Calculated properties

monoclinic Na₃H₂(BH₄) [Cc] was studied in r²SCAN, where its shear elastic modulus equals 7.6 GPa and its Young's modulus equals 19.7 GPa.
Within r²SCAN, ThCr2Si2-type YIr₂Si₂ is found to have a shear elastic modulus of 115 GPa and a Young's modulus of 287 GPa.
ZnAlO(PO4) [C2/m] was studied in r²SCAN, where its shear elastic modulus equals 54 GPa and its Young's modulus equals 136 GPa.
Within GGA-PBE, orthorhombic TaPt₂ [Cmcm] is found to have a shear elastic modulus of 78.4 GPa and a Young's modulus of 213 GPa.
Within r²SCAN, monoclinic KNaV₂O₆ [C2/c] is found to have a shear elastic modulus of 21 GPa and a Young's modulus of 54 GPa.
monoclinic Zr₉Be₈Si₄Te₃ [Cm] was studied in r²SCAN, where its shear elastic modulus equals 102 GPa and its Young's modulus equals 241 GPa.
Within r²SCAN, UCo [Pmma] is found to have a shear elastic modulus of 69.3 GPa and a Young's modulus of 175 GPa.
monoclinic RbMgNbO₄ [P2₁/m] was studied in r2SCAN+rVV10, where its shear elastic modulus equals 37.5 GPa and its Young's modulus equals 96.5 GPa.
Within r²SCAN, hexagonal GdCr₃Si₂ [P6/mmm] is found to have a shear elastic modulus of 85 GPa and a Young's modulus of 197 GPa.
RhGe [Pnma] (no spin) was studied in r²SCAN, where its shear elastic modulus equals 64 GPa and its Young's modulus equals 170 GPa.
Within GGA-PBE, trigonal Lu₂ZrRh₃ [P3̄m1] is found to have a shear elastic modulus of 31.4 GPa and a Young's modulus of 87 GPa.
triclinic FeB₂O₄ [P1̄] was studied in r2SCAN+U, where its shear elastic modulus equals 87.8 GPa and its Young's modulus equals 226 GPa.
Within r2SCAN+rVV10, hexagonal SrIn₂P₂ [P6₃/mmc] is found to have a shear elastic modulus of 38 GPa and a Young's modulus of 94 GPa.
Within r²SCAN, orthorhombic LuHf₄Ga₄As [Pmmn] is found to have a shear elastic modulus of 76 GPa and a Young's modulus of 189 GPa.
Within GGA-PBE, orthorhombic IrGe [Pnma] is found to have a shear elastic modulus of 59 GPa and a Young's modulus of 158 GPa.
tetragonal ScVGe [I4/mmm] was studied in r²SCAN, where its shear elastic modulus equals 50 GPa and its Young's modulus equals 130 GPa.
Within r2SCAN+rVV10, cubic Tl₂TeCl₆ [Fm3̄m] is found to have a shear elastic modulus of 10 GPa and a Young's modulus of 27 GPa.
LaPtSi2 [Cmcm] was studied in r²SCAN, where its shear elastic modulus equals 65 GPa and its Young's modulus equals 166 GPa.
Within r²SCAN, tetragonal NbZn [P4/mmm] is found to have a shear elastic modulus of 75 GPa and a Young's modulus of 194 GPa.
rhombohedral Ir₂B₃ [R3̄m] was studied in r²SCAN, where its shear elastic modulus equals 82 GPa and its Young's modulus equals 225 GPa.
Within r2SCAN+rVV10, cubic Tl₂AgGaF₆ [Fm3̄m] is found to have a shear elastic modulus of 9.4 GPa and a Young's modulus of 26.8 GPa.
Within r²SCAN, ScPtSi [Pnma] is found to have a shear elastic modulus of 67.1 GPa and a Young's modulus of 177 GPa.
monoclinic FeOs₂O₆ [C2/m] was studied in r2SCAN+U, where its shear elastic modulus equals 122 GPa and its Young's modulus equals 310 GPa.
cubic TmNi₄In [F4̄3m] was studied in GGA-PBE, where its shear elastic modulus equals 56.6 GPa and its Young's modulus equals 149 GPa.
Within r2SCAN+rVV10, Ra2HgBi2 [Cmc21] is found to have a shear elastic modulus of 13.4 GPa and a Young's modulus of 34.6 GPa.
Within r²SCAN, MgIr2Ga4 [P4/mmm] is found to have a shear elastic modulus of 47.6 GPa and a Young's modulus of 129 GPa.
Within r²SCAN, tetragonal MgZr₄Nb₅ [P4/mmm] is found to have a shear elastic modulus of 18 GPa and a Young's modulus of 52 GPa.
trigonal LiEu₂CuSb₂ [P3̄m1] was studied in r²SCAN, where its shear elastic modulus equals 35.1 GPa and its Young's modulus equals 84 GPa.
tetragonal PtZnGa [P4/nmm] was studied in r²SCAN, where its shear elastic modulus equals 13.1 GPa and its Young's modulus equals 38 GPa.
rhombohedral BiAuTe₂ [R3̄m] was studied in r2SCAN+rVV10, where its shear elastic modulus equals 16 GPa and its Young's modulus equals 45 GPa.
Within r2SCAN+rVV10, orthorhombic MgCd₂S₃ [Imm2] is found to have a shear elastic modulus of 17 GPa and a Young's modulus of 48 GPa.
Within r²SCAN, SrMoO4 [I41/amd] is found to have a shear elastic modulus of 22.7 GPa and a Young's modulus of 61 GPa. Experimentally, SrMoO4 (I41/a) has a shear modulus of 33 GPa and a Young's modulus of 87 GPa.